With LC-ωPBE-D3(BJ)/SMD//B3LYP-D4, we obtain for the aqueous reaction H2O2 + GeH(OH)(SiH3)2 → H2O + Ge(OH)2(SiH3)2 (undissociated molecules at 1 mol/L in pure water, no explicit solvent) (remark: checked against only a few measurements) a Gibbs energy of reaction at 25 °C of -372.8 kJ/mol. With ωB97M-V/SMD//B3LYP-D4 with 12 explicit outer waters plus a DLPNO-CCSD(T) correction found without them, we obtain for the aqueous equilibrium HF ⇌ F⁻ + H⁺ (remark: the method's mean absolute error on like measurements is 1.0 log units) a pKa at 25 °C of 4.0. With r2SCAN+rVV10, we obtain for rutile TiO2 with 4 Ge for Ti in 8 formula units (one quasi-random cell, stress-free, space group Cm, the ideal rutile cell's axes a ≤ b) (remark: not checked against measurements) a lattice constant a of 4.498 Å, a lattice constant b of 4.498 Å, a lattice constant c of 2.918 Å, a volume per formula unit of 29.52 Å³ and a largest deviation of a cell angle from 90° of 0.2 degrees. With ωB97M-V//ωB97X-D3(BJ), we obtain for the gas-phase ion-pair formation e⁻ + Ni(EtCp) → Ni⁺ + EtCp⁻ + e⁻ (remark: not checked against measurements; unsure, as CCSD(T) disagrees) a thermochemical threshold energy at 0 K of 8.64 eV. Calculations on an O atom (bonded to 2 In, 1 Ga and 1 Zn; to 1 In, 1 Ga and 1 Zn without the defect; 3.51 Å from the defect) at an O vacancy (charge +2; the missing O was bonded to 1 In, 1 Ga and 2 Zn; nearest metals Zn at 1.9 Å, Ga at 2.1 Å, Zn at 2.5 Å, In at 3.0 Å and Ga at 3.1 Å) in amorphous InGaZnO4 with DFT-r2SCAN (remark: not checked against measurements; a learned potential made the glass; without the cell's charged background, about 0.2 eV higher per unit of positive charge; with the core hole its sign may differ) yield an initial-state O 1s binding-energy shift (relative to its element's mean in the defect-free film) of -0.27 eV and an initial-state O 1s binding-energy shift (relative to the same atom without the defect) of 0.47 eV. With DFT-r2SCAN, we obtain for an O atom (bonded to 1 Ga and 2 Zn; 3.11 Å from the defect) at an O vacancy holding one H (charge -1; as H on metal; the missing O was bonded to 2 Ga and 2 Zn; nearest metals Ga at 1.3 Å, Zn at 1.8 Å, Zn at 2.1 Å, Zn at 3.2 Å and Zn at 3.4 Å) in Ga-Zn-O in the amorphous phase (Ga:Zn at. ratio 1:1) (remark: not checked against measurements; a learned potential made the glass; metals trap two of the electrons, and in HSE06 such forms are almost never as stable as charge +1; without the cell's charged background, about 0.2 eV higher per unit of positive charge; with the core hole its sign may differ) an initial-state O 1s binding-energy shift (relative to its element's mean in the defect-free film) of -0.47 eV and an initial-state O 1s binding-energy shift (relative to the same atom without the defect) of 0.07 eV. Calculations on the reaction CCHCHCCHCHCHCO* → CHCHCHCCHCHC* + CO* on Rh(211) with RPBE//rev-vdW-DF2 yield an activation barrier from the adsorbed reactant of 0.25 eV. Calculations on the adsorbed product of the step N-H* + SiMe3(NMe2) → N-SiMe3* + HNMe2 on aminated monoclinic HfO2(001) (bridging NH2: 3.8 nm⁻², bridging OH: 3.8 nm⁻²) (areal coverage of 0.95 per square nanometer) with r2SCAN on r2SCAN+rVV10 geometries (remark: the surface is metastable, as it has a lower form; the product may have lower forms) yield a shift of the vacuum level by the adsorbate (relative to the adsorbate-free surface) of 0.14 eV. Calculations on trimethylgallium adsorbed on a full inhibitor layer of (dimethylamino)trimethylsilane (bound by SiMe3(NMe2) + H* → SiC3H9* + C2H7N; 2.7 per nm²) on amorphous Al2O3 with 7.2 OH per nm² (1.11 nm² cell) with rev-vdW-DF2//r2SCAN+rVV10 (remark: not checked against measurements; one patch of a glass that a learned potential made; the slab has a lower form) yield a molecular adsorption energy (negative if bound) of -0.54 eV. Calculations on the gas-phase dissociative electron attachment e⁻ + HfCl3(NHMe) → HfCl2(NHMe)⁻ + Cl with PBE0-D3(BJ)//ωB97X-D3(BJ) (remark: not checked against measurements) yield a thermochemical threshold energy at 0 K of 4.48 eV. With transition-state theory on optB88-vdW//r2SCAN+rVV10, we obtain for the reaction Ru(tmm)(CO)3 → C7H5O3Ru* + H* (by C-H scission; Ru(tmm)(CO)3 = tricarbonyl(trimethylenemethane)ruthenium) at a full inhibitor layer of aniline (bound by aniline → C6H6N* + ½ H2; 2.6 per nm²) on bare molybdenum(110) (in-plane cell area 1.54 nm², pressure of the gas 10 Pa) (remark: not checked against measurements; assumes that the H is carried off; the inhibitors move aside, over an unknown barrier; with estimated vibrations) a log10 of the net rate per site in s⁻¹, ignoring competing reactions (150 °C) of -25.7, a log10 of the net rate per site in s⁻¹, ignoring competing reactions (250 °C) of -21.4 and a log10 of the net rate per site in s⁻¹, ignoring competing reactions (350 °C) of -18.4. Calculations on a free-standing (210) film of 9 cation layers cut from rock salt (Fm-3m) MgO (bare) with HSE06 on r2SCAN+rVV10 geometries (remark: not checked against measurements; the k-mesh can miss a band edge) yield an electron affinity (from the bulk band edge, mean of both faces) of -0.41 eV. With DD-PBE0, we obtain for the Cl_O defect in a-In-Ga-O (In/Ga = 1/2) (remark: a learned potential made the glass; not checked against measurements; some of its traps are shallow in r2SCAN, and may ionise in a larger cell) a standard deviation over sites of the transition level (+1/-1) of 0.23 eV. Calculations on the reaction AlH3(NMe3) → AlH2(NMe3)* + H* (AlH3(NMe3) = trihydrido(trimethylamine)aluminium) at a full inhibitor layer of aniline (bound by aniline → C6H6N* + ½ H2; 1.9 per nm²) on bare ruthenium(0001) (in-plane cell area 1.57 nm², pressure of the gas 10 Pa) with transition-state theory on optB88-vdW//r2SCAN+rVV10 (remark: not checked against measurements; assumes that the H is carried off; no path to this product was searched; with estimated vibrations) yield a log10 of the net rate per site in s⁻¹, ignoring competing reactions (150 °C) of 4.4, a log10 of the net rate per site in s⁻¹, ignoring competing reactions (250 °C) of 4.4 and a log10 of the net rate per site in s⁻¹, ignoring competing reactions (350 °C) of 4.3. Calculations on a silicon interstitial in 4H-silicon carbide (4H polytype, charge 0, on the Si site with 4 C at 1.89 to 1.90 Å, atom: C with 5 Si at 1.89 to 2.03 Å, 1.9 Å from the defect) with HSE06 ΔSCF on r2SCAN geometries (remark: such values missed their lab check) yield a core-level C 1s binding-energy shift (relative to the same site in the perfect crystal) of 0.87 eV and a core-level C 1s binding-energy shift (relative to the mean over C's sites in the perfect crystal) of 0.90 eV. With r2SCAN molecular dynamics, we obtain for the recoil ejection of CuCl from the surface of initially bare Cu(111), then modified (added Cl: 1.5 per nm²) (kick along the outward normal to the group CuCl as a whole with ligands that it shared with its neighbours, which has 9 Cu-Cu and 2 Cl-Cu bonds to the surface and whose Cu lies 1.84 Å below the highest atom, 0.66 nm² cell at 0 K) (remark: not checked against measurements) an outward kinetic energy left to the CuCl once it has escaped (estimated after a recoil of 4.85 eV) of 0.05 eV and an outward kinetic energy left to the CuCl once it has escaped (estimated after a recoil of 7.156 eV) of 2.43 eV. Calculations on CH2N(a) → HCN(a) + H(a) on TiN(100)-N/Ti with r2SCAN+rVV10//rev-vdW-DF2 (remark: the same calculation in rev-vdW-DF2 missed its lab check) yield an activation barrier from the adsorbed reactant of 0.92 eV. Calculations on isolated Pd atom on substrate-free 1H-MoTe2 single layer with a through-thickness Te divacancy, one Te atom missing from each face at the same lateral site (at its adsorption site) with r2SCAN+rVV10 yield a Bader charge of Pd of -0.25 e, a Hirshfeld moment of Pd of 0.00 μB, a net spin moment of 0 μB and a shortest Pd-Mo distance of 2.69 Å. Calculations on an interstitial Al in organosilicate glass (SiCOH), CH3/Si = 1/3 (total cell charge 0, mean over cells of the lowest-energy site) with DFT-r2SCAN (remark: the glass is a bond-switching model) yield a Bader charge of Al of 2.21 e and a net spin moment of 1 μB. With r2SCAN ΔSCF on r2SCAN+rVV10 geometries, we obtain for a Si atom (in C3H9Si; bonded to 3 C, and to N of the surface) of reacted SiMe4 (split into C3H9Si (on Al and N) and CH3 (on Al)) on clean (10-10)-oriented AlN surface (areal coverage of 1.08 per square nanometer) (remark: not checked against measurements; other products may be lower) a core-level Si 2p3/2 binding-energy shift (relative to Si bonded to 4 C in gaseous SiMe4) of 0.15 eV, an initial-state part of the Si 2p3/2 shift (relative to Si bonded to 4 C in gaseous SiMe4) of 1.43 eV and a final-state (screening) part of the Si 2p3/2 shift (relative to Si bonded to 4 C in gaseous SiMe4) of -1.28 eV. With r2SCAN + SOC + Boltzmann transport with a constant mean free path, we obtain for IrIn3 (Pnma) (relaxed using the r2SCAN functional, c the shortest axis and b the longest) (remark: the same calculation in r2SCAN missed its lab check) an ordinary weak-field Hall coefficient at 295 K (negative if electron-like) (field along a) of 0.357 ×10⁻¹⁰ m³/C, an ordinary weak-field Hall coefficient at 295 K (negative if electron-like) (field along b) of 2.40 ×10⁻¹⁰ m³/C, an ordinary weak-field Hall coefficient at 295 K (negative if electron-like) (field along c) of 3.98 ×10⁻¹⁰ m³/C and an ordinary weak-field Hall coefficient at 295 K (negative if electron-like) (averaged over directions) of 2.24 ×10⁻¹⁰ m³/C. Calculations on tetragonal (P42/nmc) Hf0.5Zr0.5O2 with Al on 12.5% of the cation sites, Ce on 6.25% of the cation sites and compensating vacancies on 3.12% of the O sites (stress-free, one quasi-random Hf13Zr13Al4Ce2O62 cell) with DFT-PBEsol (remark: the same calculation in r2SCAN+rVV10 missed its lab check; the tetragonal cell is distorted, and is tetragonal only on average) yield an energy relative to the polar Pca21 phase of -49.0 meV per formula unit. Calculations on the band of the bend of SiH bonded to three Si (8 modes per cell) at the reacting site before the step Si-H* + SiCl4 → Si-SiCl3* + HCl on H-terminated Si(100)-(2×1) (one H per dimer atom) (in-plane cell area of 1.2 nm²) with DFT-PBEsol yield a harmonic wavenumber (intensity-weighted mean) of 581 cm-1. Calculations on anatase TiO2 with 2 Al for Ti and 1 Mo for Ti in 16 formula units (lowest arrangement found, stress-free, space group P-4m2, the ideal anatase cell's axes a ≤ b) with PBEsol on r2SCAN+rVV10 geometries (remark: not checked against measurements) yield a mean Born effective charge of Ti along a of 6.36 e, a mean Born effective charge of Ti along b of 6.36 e, a mean Born effective charge of Ti along c of 5.51 e, a mean Born effective charge of Al along a of 3.97 e, a mean Born effective charge of Al along b of 3.97 e and a mean Born effective charge of Al along c of 3.48 e. With B2GP-PLYP-D3(BJ)//ωB97X-D3(BJ), we obtain for the gas-phase dissociation PtBr2(CO) → PtBr2 + CO (remark: not checked against measurements) a bond dissociation energy at 0 K of 1.87 eV. Calculations on the reaction O-H* + RuCp2 → O-Ru(C5H5)* + CpH (RuCp2 = bis(cyclopentadienyl)ruthenium) at a full inhibitor layer of acetic acid (bound by AcOH + OH* → C2H3O2* + H2O; 3.4 per nm²) on amorphous SiO2 surface with an OH density of 4.1 nm⁻² (A = 1.45 nm² per cell) with rev-vdW-DF2//r2SCAN+rVV10 (remark: not checked against measurements; an unconfirmed saddle; one patch of a glass that a learned potential made; the slab has a lower form) yield a transition-state energy (relative to the separated reactants) of 2.66 eV, an activation barrier (from the adsorbed state) of 3.25 eV and a shift of the transition-state energy by the inhibitor (inhibited less uninhibited surface, each at its best site) of 2.01 eV. Calculations on C on O's site in a stack of amorphous HfO2 between Ru(0001) electrodes (1.3 Å from the electrode's outer plane at interface 1, at a site bonded to 3 Hf + 1 Ru, 10.5×10¹³ per cm²) with DFT-HSE06 (remark: one site in one model; the defect moves or rebonds away from this site; includes another atom's leaving its site; run without spin) yield a number of Bader electrons that the electrode gains from the defect of 0.02 and a Bader charge of the C atom of -1.11 e. With PBEsol ΔSCF on r2SCAN+rVV10 geometries, we obtain for an N atom (bonded to 2 C and Hf; one of 2 alike) of intact adsorbed Hf(NMe2)4 on clean (111) surface of aluminum (areal coverage of 0.91 per square nanometer) (remark: its lab check passed, but had no case like this; the hole is probably overscreened in this small cell; a charge-transfer final state, so the main line may lie higher) a core-level N 1s binding energy (from the Fermi level, calibrated to one measured line) of 398.77 eV. Calculations on ZrPtSi (Pnma) (at the r2SCAN equilibrium geometry, lattice constants ordered b < a < c) with DFT-HSE06 (remark: its Fermi surface is small, so slight doping could change this greatly) yield a product ρλ of resistivity and mean free path (constant mean free path, along a) of 208 ×10⁻¹⁶ Ω m², a product ρλ of resistivity and mean free path (constant mean free path, along b) of 107 ×10⁻¹⁶ Ω m², a product ρλ of resistivity and mean free path (constant mean free path, along c) of 201 ×10⁻¹⁶ Ω m² and a product ρλ of resistivity and mean free path (constant mean free path, from the conductivity's mean over directions) of 157 ×10⁻¹⁶ Ω m². With LDA on r2SCAN geometries, we obtain for the IDB* inversion domain boundary on (11-20) in cadmium selenide (P63mc) (after a lateral shift from the ideal structure) (remark: not checked against measurements) a fault energy of 129 mJ/m². With DD-r2SCAN, we obtain for a nitrogen-on-silicon antisite in beta-silicon nitride (P63/m) (M_tot = 0 μ_B at q = +1, M_tot = 1 μ_B at q = 0) (remark: a lower electronic state was found; such values missed their lab check) a vertical emission energy if radiative (electron capture at charge +1) of 2.66 eV, a vertical photoionization energy (electron release from charge 0) of 6.55 eV, a vertical emission energy if radiative (hole capture at charge 0) of 0.40 eV and a vertical photoionization energy (hole release from charge +1) of 4.29 eV. Calculations on a neutral Fe atom interacting with a neutral Tc atom in vacuum (lowest-energy spin-unrestricted solution found) with scalar-relativistic r2SCAN yield a net number of unpaired spins (0.7 Å apart) of 3, a net number of unpaired spins (0.8 Å apart) of 3, a net number of unpaired spins (0.9 Å apart) of 3, a net number of unpaired spins (1 Å apart) of 3, a net number of unpaired spins (1.1 Å apart) of 3 and a net number of unpaired spins (1.2 Å apart) of 3.